Simulation summary

hydroxylated monoclinic HfO2(-111), with 2.3 terminal OH and 2.3 bridging OH per nm², band of the skeletal bend at Hf bonded to six O (mixed with the In-O stretch of O bonded to two Hf and In; symmetric Hf-O stretch of O bonded to two Hf and In; one mode per cell) at the reacting site after the step O-H* + InMe3 → O-InMe2* + CH4, 1.3 nm² cell | rev-vdW-DF2 (remark: such values missed their lab check in r2SCAN+rVV10; the product may have lower forms) | harmonic frequency 592 cm⁻¹